Computed values

Compound & Space group & Case & Method & Remark & Result \\
\hline
surface reaction CH$_{2}$NH$_{2}$_ads → CH$_{2}$_ads + NH$_{2}$_ads at the Al/Sc-terminated (111) surface of Al$_{3}$Sc & - & - & harmonic transition-state theory on optB88-vdW//rev-vdW-DF2 & the same calculation in rev-vdW-DF2 missed its lab check on barriers & log10(k$_{1}$/s⁻¹), forward step, T = 200 °C 2.4; log10(k$_{1}$/s⁻¹), forward step, T = 300 °C 4.3; log10(k$_{1}$/s⁻¹), forward step, T = 400 °C 5.6; log₁₀(k_−1/s⁻¹), reverse step, per site with θ = 1 for each reacting adsorbate, T = 300 °C -6.3 \\
rutile TiO2 & P42/mnm & Mg on Ti's site, charge -1, spin 1/2, about Cs symmetry, nucleus: Ti with 6 O at 1.84 to 2.08 Å, 2.08 Å from the atom with the most spin & HSE06 & this charge is never the stable one & smallest-magnitude principal value of the ⁴⁷Ti hyperfine tensor 3.13 MHz; intermediate-magnitude principal value of the ⁴⁷Ti hyperfine tensor 3.53 MHz; ⁴⁷Ti principal hyperfine coupling constant (largest in magnitude) 3.83 MHz; core contribution to A$_{iso}$(⁴⁷Ti) -0.98 MHz \\
a-InGaO (In:Ga = 3:1) & - & In atom (neighbours O at 2.17, 2.24, 2.24, 2.24 and 2.31 Å; nearest metal Ga at 2.96 Å; 1.95 Å from the defect) with the most spin in its sphere at an O vacancy holding one H (charge 0; as H on metal; the missing O was bonded to 4 In; nearest metals In at 1.9 Å, In at 2.0 Å, In at 2.4 Å, In at 3.8 Å and In at 3.8 Å) & r2SCAN & a learned potential made the glass; it may ionize in a larger cell; this form is never the stable one in HSE06 & s-projected atomic spin population (PAW sphere) 0.125 electrons; spin-up minus spin-down p occupancy of the atom's PAW sphere 0.057 electrons; d component of the site-projected spin magnetisation (PAW sphere) 0.005 electrons \\
amorphous phase of InGaZnO$_{4}$ (270 K/ps quench) & - & Ga atom (bonded to 5 O; to 4 O without the defect; 3.10 Å from the defect) at interstitial H (charge -1; as a hydroxyl; nearest metals Ga at 2.3 Å, Ga at 2.6 Å, In at 2.9 Å, Ga at 2.9 Å and Zn at 3.0 Å) & HSE06 on r2SCAN geometries & such values missed their lab check; a learned potential made the glass; metals trap two of the electrons, and in HSE06 such forms are almost never as stable as charge +1; includes a lasting rearrangement of the glass & gallium-71 quadrupolar coupling C_Q -28.0 MHz \\
the reaction BH2OCH(CH2N(CH3)2)(CH3)* → dmap* + BH2* on Ni(111) & - & dmap: 1-dimethylamino-2-propoxide & RPBE//rev-vdW-DF2 & - & E$_{TS}$ − E$_{IS}$, with the adsorbed reactant as initial state 1.26 eV; transition-state energy relative to the gas-phase reactant 1.26 eV \\
isolated neutral Se–Nb atom pair & - & lowest electronic state found, relative to the separate atoms & scalar-relativistic Hartree-Fock & not checked against measurements & potential energy of interaction with the atoms 0.7 Å apart 664.8 eV; potential energy of interaction with the atoms 0.8 Å apart 410.9 eV; potential energy of interaction with the atoms 0.9 Å apart 265.5 eV; potential energy of interaction with the atoms 1 Å apart 174.9 eV; potential energy of interaction with the atoms 1.1 Å apart 116.4 eV; potential energy of interaction with the atoms 1.2 Å apart 77.13 eV \\
α-quartz SiO2 & P3221 & Se on O's site, charge -1, spin 1/2, about C1 symmetry, nucleus: Se with 2 Si at 2.15 to 2.43 Å, part of the defect, 2.43 Å from the atom with the most spin & PBEsol on HSE06 geometries & this charge is never the stable one; the isotropic part lacks core polarization; in a test radical the isotropic part was over 25% off the all-electron value & ⁷⁷Se isotropic hyperfine constant a$_{iso}$ 218 MHz; ⁷⁷Se dipolar hyperfine constant T (A∥ = A$_{iso}$ + 2T) 113 MHz \\
gaseous Pd(acac)2 & - & name: bis(acetylacetonato)palladium & B2GP-PLYP-D3(BJ)//ωB97X-D3(BJ) & not checked against measurements & IP_vert 8.19 eV; adiabatic ionisation energy 7.88 eV; adiabatic electron affinity (AEA) 1.06 eV; negative-ion vertical detachment energy 2.39 eV \\
fluorinated monoclinic HfO2(-111), with 18.3 F per nm² & - & reaction Hf(acac)3* + F* + Sn(acac)2(g) → Hf(acac)4* + SnF(acac)(g) at a top Hf atom (originally bonded to already come out onto the surface, 6.3 Å from its site, and has 6 F), in a rebuilt form of the surface, 1.31 nm² cell & r2SCAN+rVV10 & not checked against measurements; a state may be metastable; crowded by its periodic images; the surface has many rebuilt forms, and lower ones may exist; the surface is metastable, as it has a lower form & reaction energy of ligand uptake 0.47 eV \\
the gas-phase reaction SiH3(NMe2) + H2O → SiH3(OH) + HNMe2 & - & - & transition-state theory on CCSD(T)//PBE0-D3(BJ) & not checked against measurements; the barrier from the reactants' complex may be much higher & log10 of the pseudo-first-order rate coefficient (s⁻¹) at 200 °C under 100 Pa of the co-reactant -5.7; log10 of the pseudo-first-order rate coefficient (s⁻¹) at 300 °C under 100 Pa of the co-reactant -4.3; log10 of the pseudo-first-order rate coefficient (s⁻¹) at 400 °C under 100 Pa of the co-reactant -3.3 \\
hydroxylated monoclinic ZrO2(-111), with 4.5 bridging OH per nm², carrying the product of O-H* + Ru(tmm)(CO)3 → O-Ru(CO)3(tmm·H)* & - & reaction Ru(CO)3(tmm·H)* + H2 → Ru(CO)2(tmm·H)(H2)* + CO, 1.33 nm² cell, gas at 10 Pa & transition-state theory on r2SCAN+rVV10 & not checked against measurements; a lower path may exist; the ligand could probably leave far faster unaided & Arrhenius E$_{a}$ of the reaction from the adsorbed state at 250 °C 0.97 eV; log10(A / s⁻¹) for the reaction from the adsorbed state at 250 °C 14.2; base-10 logarithm of the unimolecular rate constant from the adsorbed state in s⁻¹ at 250 °C 4.8; log10(k$_{rev}$/s⁻¹) at 250 °C 12.7; base-10 logarithm of the reactive sticking coefficient, 250 °C -9.6 \\
H-covered Si(001)-(2×1) with unrebonded SB step edges, apart from the reacting sites & - & reaction SiH2(g) → SiH2* (addition to dangling bonds; the Si atom bridges the two sites) at two neighbouring atoms of a step's edge (bare Si and bare Si), 4.73 nm² cell & HSE06-D3(BJ)//r2SCAN+rVV10 & not checked against measurements; a structure isn't fully relaxed; its electronic state is in doubt; one of the step's bonds has already formed & E$_{ads}$ of the unreacted molecule (negative = bound) -2.82 eV \\